formula & space group & case & functional & remark & result \\
\hline
HfTaS2Se2 & C2/m & sheet, 4 layers & HSE06+D3(BJ) & - & density of states within about 0.2 eV of the Fermi level 0.332 states/eV per atom \\
Co8Al & I4/mmm & (001) surface, 5.2 Å film & DFT (PBEsol) & - & density of states within about 0.2 eV of the Fermi level 1.348 states/eV per atom; spin polarisation near the Fermi level -75.64 %; largest spin moment on one atom 1.781 μB \\
Sc6Sn2N & Fm-3m & - & HSE06 hybrid DFT & - & density of states within about 0.2 eV of the Fermi level 0.839 states/eV per atom \\
Nb4Rh & R-3m & - & DFT (PBEsol) & - & density of states within about 0.2 eV of the Fermi level 0.838 states/eV per atom; shear modulus (Hill average) 73.56 GPa; Young's modulus (Hill average) 197.3 GPa; elastic constant C11 297.4 GPa; elastic constant C12 157.2 GPa; elastic constant C13 162.2 GPa \\
HfTi2Al2 & P4/mbm & - & optB88-vdW & - & density of states within about 0.2 eV of the Fermi level 1.039 states/eV per atom \\
Co2N & - & (100) film, about 8 Å thick, with Cu for the outermost Co & DFT (PBEsol) & - & density of states within about 0.2 eV of the Fermi level 0.880 states/eV per atom \\
RuRh2Ga3 & P4/mmm & - & HISS & - & density of states within about 0.2 eV of the Fermi level 0.169 states/eV per atom \\
hcp Ag & P63/mmc & (10-11) surface, 6.6 Å film & r2SCAN meta-GGA & - & density of states within about 0.2 eV of the Fermi level 0.291 states/eV per atom \\
V5RhPt4(101) slab & P4/mmm & 10.6 Å film & AM05 & - & density of states within about 0.2 eV of the Fermi level 1.054 states/eV per atom \\
Sc3RuGa2Al3(10-10) slab & P-62m & 5.7 Å film & DFT (PBEsol) & - & density of states within about 0.2 eV of the Fermi level 1.166 states/eV per atom \\
TiRh5Ga4(110) slab & P4/mmm & 8.3 Å film & HSE06 hybrid DFT & - & density of states within about 0.2 eV of the Fermi level 0.304 states/eV per atom \\
CoNi4Cu5(100) slab & C2/m & 12.4 Å film & HSE06 hybrid DFT & - & density of states within about 0.2 eV of the Fermi level 0.226 states/eV per atom; spin polarisation near the Fermi level 8.63 %; largest spin moment on one atom 2.005 μB \\
AgCu2(110) slab & I4/mmm & 9.6 Å film & DFT (PBEsol) & - & density of states within about 0.2 eV of the Fermi level 0.256 states/eV per atom \\
Fe2Ga3 & P-3m1 & - & HSEsol & - & density of states within about 0.2 eV of the Fermi level 0.178 states/eV per atom; spin polarisation near the Fermi level -1.68 %; largest spin moment on one atom 2.757 μB \\
Rh2NiSn & Fm-3m & (110) surface, 6.5 Å film & HSE06 hybrid DFT & - & density of states within about 0.2 eV of the Fermi level 0.213 states/eV per atom; spin polarisation near the Fermi level 44.49 %; largest spin moment on one atom 1.379 μB \\
orthorhombic YFeO3(100) slab & - & 8.3 Å film & r2SCAN meta-GGA & - & density of states within about 0.2 eV of the Fermi level 0.278 states/eV per atom; spin polarisation near the Fermi level -23.64 %; largest spin moment on one atom 3.921 μB \\
CoSn4 & Ccce & - & vdW-DF3-opt1 & - & density of states within about 0.2 eV of the Fermi level 0.443 states/eV per atom \\
Mg2Sc3Pd4 & - & (0001) film, about 9 Å thick (on the ordered crystal's own axes) & HSEsol & - & density of states within about 0.2 eV of the Fermi level 0.550 states/eV per atom \\
AgIn8(100) slab & I4/mmm & 9.8 Å film & r2SCAN meta-GGA & - & density of states within about 0.2 eV of the Fermi level 0.355 states/eV per atom \\
Fr2N2Br & C2/m & - & r2SCAN meta-GGA & - & density of states within about 0.2 eV of the Fermi level 0.614 states/eV per atom \\
Sc3Ir2Ga4 & C2/m & - & HSE06 hybrid DFT & - & density of states within about 0.2 eV of the Fermi level 0.351 states/eV per atom \\
ZrTiSn(100) slab & P4/nmm & 9.9 Å film & v2-sregTM & - & density of states within about 0.2 eV of the Fermi level 1.345 states/eV per atom \\
W3Si4(100) slab & I4/mmm & 4.8 Å film & BLYP & - & density of states within about 0.2 eV of the Fermi level 0.662 states/eV per atom \\
Pd5Cu4(110) slab & I4/mmm & 17.0 Å film & HSE06 hybrid DFT & doubtful & density of states within about 0.2 eV of the Fermi level 0.397 states/eV per atom \\